First-principles data

## Ag4Si2TeSSe4 (space group Cm), 1 + 1 superlattice
r2SCAN results
volume: 25 Å³/atom

## Hf3Nb3Sn2 (space group R-3), 2 + 2 superlattice
HSE06 results
formation energy: -0.3 eV/atom

## Cu3In (space group Pmmn)
TM results
density of states within about 0.4 eV of the Fermi level: 0.320 states/eV per atom

## 2H delafossite AuAlO₂
PBEsol results
formation energy: -1.7 eV/atom

## Rb₄CuAgP₂ (space group Amm2), 2 + 2 superlattice
PET-OMAD-S (machine-learned potential) results
formation energy: -0.3 eV/atom

## HfTaTeSSe2 (space group Pm), 1 + 1 superlattice
r²SCAN+rVV10 results
formation energy: -1.1 eV/atom

## L12 SnNi₃ (space group Pm3̄m)
r²SCAN+rVV10 results
density of states within about 0.4 eV of the Fermi level: 0.768 states/eV per atom

## ordered Hf₀.₅Zr₀.₅NiSiGe (space group Pmm2), 1 + 1 superlattice
r²SCAN+rVV10 results
volume: 15 Å³/atom

## Co6AlGa (space group P4/mmm), 1 + 1 superlattice
r2SCAN results
remark: doubtful
volume: 12 Å³/atom

## T-yttrium niobate
WC results
remark: doubtful: it includes the strain energy of another functional's geometry
formation energy: -3.2 eV/atom

## CdZn₅Se₃S₃ (space group R3), 1 + 1 superlattice
r2SCAN results
formation energy: -0.9 eV/atom

## ordered Mo₀.₅W₀.₅Pt₂Co (space group C2/m), 2 + 2 superlattice
PBEsol results
volume: 14 Å³/atom

## LaScAl₄ (space group F4̄3m), 1 + 1 superlattice
PBEsol results
density of states within about 0.4 eV of the Fermi level: 0.617 states/eV per atom
shear modulus (Hill average): 44.12 GPa
Young's modulus (Hill average): 111.4 GPa
Poisson's ratio (Hill average): 0.262
longitudinal speed of sound in a polycrystal: 5.824 km/s
transverse speed of sound in a polycrystal: 3.306 km/s

## MgAsP (space group I2₁2₁2₁), 1 + 1 superlattice
SG4 results
volume: 22 Å³/atom

## Ti₄Ni₃Pt₃ (space group Amm2), 1 + 1 superlattice
PBEsol results
formation energy: -0.7 eV/atom

## ordered Mg₀.₅Zn₀.₅Pd₃Cu₂ (space group P3̄m1), 1 + 1 superlattice
r2SCAN results
volume: 14 Å³/atom